Computed values

bare Mo(110), C atom (in CH3; bonded to 3 H, and to 3 Mo of the surface; one of 2 alike) of reacted GaMe3 (split into CH3Ga (on Mo) and 2 × CH3 (on Mo)), coverage 0.89 per nm²
functional: r2SCAN on r2SCAN+rVV10 geometries
remark: other products may be lower
Bader charge of C (ground state): -0.56 e
Bader charge of C (with the core hole, counting its charge): -1.30 e
adsorbate's gain of Bader electrons with the core hole (which overstates the charge transfer): 0.66
range of the initial-state C 1s shifts over the like atoms (highest less lowest): 0.07 eV

the gas-phase ion-pair formation e⁻ + AsH(CF3) → AsH⁺ + CF3⁻ + e⁻
functional: CCSD(T)//ωB97X-D3(BJ)
remark: not checked against measurements
thermochemical threshold energy at 0 K: 10.24 eV

In diffusion along the Σ9 (221)[1-10] symmetric tilt grain boundary in fcc Cu
functional: r2SCAN
remark: this method missed its lab check
activation energy including any defect formation (along [1-10]): 0.87 eV

bare W(110), HfCl4 adsorbed on a full inhibitor layer of butyl(dimethylamino)dimethylsilane (bound by SiMe2(nBu)(NMe2) → SiC8H20N* + ½ H2; 2.0 per nm²), less one molecule per cell,, 1.48 nm² cell
functional: rev-vdW-DF2//r2SCAN+rVV10
remark: not checked against measurements; it binds more strongly between the inhibitors
molecular adsorption energy (negative if bound): -0.51 eV

reaction Ta(N(CH3)2)2(NH2)* + H* → Ta(N(CH3)2)(NH2)* + HN(CH3)2* on N-terminated ε-TaN(10-11)
functional: harmonic transition-state theory on optB88-vdW//rev-vdW-DF2
remark: the same calculation in rev-vdW-DF2 missed its lab check on barriers; the saddle is only one stage's, and another may be higher; DFT didn't follow the whole path
log10 of the forward rate constant in s⁻¹ (200 °C, per site at unit coverages): -12.8
log10 of the forward rate constant in s⁻¹ (300 °C, per site at unit coverages): -8.2
log10 of the forward rate constant in s⁻¹ (400 °C, per site at unit coverages): -4.9
log10 of the backward rate constant in s⁻¹ (300 °C, per site at unit coverages): -2.1

the gas-phase reaction AlH(CH3)2 → AlH(CH3) + CH3
functional: PBE0-D3(BJ)
remark: not checked against measurements
reaction enthalpy at 298 K: 331.9 kJ/mol
reaction entropy at 298 K and 1 bar: 146 J/(mol K)

AlN in P6₃mc, No. 186, substitutional As solute on the N site at the (0001) deformation fault (I2), charge state 0
functional: HSE06 on r2SCAN geometries
remark: not checked against measurements
segregation energy (on the site nearest the fault plane, negative if bound): -0.332 eV

full-Heusler Ni2HfSn in Fm-3m, r2SCAN structure
functional: PBEsol
mean Fermi velocity: 4.56 ×10⁵ m/s

Si in Fd3̄m, No. 227, under [221] uniaxial tensile stress
functional: RPBE
true tensile stress (at 15% tensile strain): 17.3 GPa
true tensile stress (at 17.5% tensile strain): 18.5 GPa
true tensile stress (at 20% tensile strain): 19.1 GPa
true tensile stress (at 22.5% tensile strain): 19.1 GPa
true tensile stress (at 23.8% tensile strain): 19.1 GPa
true tensile stress (at 25% tensile strain): 16.8 GPa

adsorbate-free Rh(111), surface Rh atom (bonded to 9 Rh, and to N of the adsorbate; 0.1 Å above the adsorbate-free surface's top heavy atom) beside intact adsorbed aniline, adsorption density 1.01 nm⁻²
functional: r2SCAN+rVV10
shortest bond length Rh-Rh: 2.65 Å
longest bond length Rh-Rh: 2.76 Å
bond length Rh-N (to the adsorbate): 2.17 Å

Y-O hydrolysis step in acidic wet etching of Y₂O₃ (modeled by the Y(OH)F(H₂O)-OY(OH)₂(H₂O) cluster) with aqueous H₃O⁺, reactants plus 3 explicit H2O, etchant conc. 1 M, hydrolysis route
functional: ωB97M-V/SMD//B3LYP-D4
remark: this method missed its lab check; includes the metal's uptake of water; the metal may hold too few waters; forms with a further bridge, which can be much lower, were left out
electronic energy of the reactant complex relative to the separated reactants: -197.9 kJ/mol
electronic energy of the transition state relative to the separated reactants (Y-O breaks): -166.9 kJ/mol
electronic energy of the product complex relative to the separated reactants: -171.4 kJ/mol

Ir(111) with one fcc-bound O atom per four top-layer Ir atoms (2×2 periodicity), surface Ir atom (bonded to 9 Ir, and to N of the adsorbate; 1.0 Å below the adsorbate-free surface's top heavy atom; one of 2 alike) beside intact adsorbed Sn(NMe2)4, adsorption density 0.98 nm⁻²
functional: r2SCAN on r2SCAN+rVV10 geometries
remark: partly dissociated, with a bond stretched by over 18%
Bader charge of Ir (ground state): 0.16 e
Bader charge of Ir (with the core hole, counting its charge): -0.01 e